{"compound": "Cu3Au-type LiAu3(1 1 1) surface", "system": "9.2 Å thick", "method": "MS2", "remark": "doubtful: it includes the strain energy of another functional's geometry", "surface energy γ [J m-2]": 1.05}
{"compound": "intermetallic TiMoRe2(1 1 0) surface", "space_group": "Fm-3m, #225", "system": "6.6 Å thick", "method": "PET-OMat-S (machine-learned potential)", "surface energy γ [J m-2]": 2.96}
{"compound": "intermetallic TiCu(11-20) surface", "space_group": "P-6m2, #187", "system": "5.3 Å thick", "method": "PBEsol", "surface energy γ [J m-2]": 1.78}
{"compound": "intermetallic Au6Cu(11-20) surface", "space_group": "R-3m, #166", "system": "7.3 Å thick", "method": "PET-MAD-S 1.6 (machine-learned potential)", "surface energy γ [J m-2]": 1.16}
{"compound": "In2GaSb2Bi(0 1 0) surface", "space_group": "Imm2, #44", "system": "6.9 Å thick", "method": "PBEsol", "surface energy γ [J m-2]": 0.47}
{"compound": "PbSi2Ge3(1 0 0) surface", "space_group": "I-4m2, #119", "system": "8.2 Å thick", "method": "PBE", "surface energy γ [J m-2]": 0.70}
{"compound": "matlockite-type SrFBr(1 0 0) surface", "system": "8.4 Å thick", "method": "PET-MAD-S 1.6 (machine-learned potential)", "surface energy γ [J m-2]": 0.52}
{"compound": "orthorhombic tridymite (SiO2)", "space_group": "C2221", "system": "(110) surface, 13.1 Å film", "method": "PBEsol+D3(BJ)", "remark": "doubtful: it includes the strain energy of another functional's geometry", "surface energy γ [J m-2]": 1.83, "experiment": "SiO2 (amorphous): mean surface energy 0.27 J/m² (surface enthalpy)"}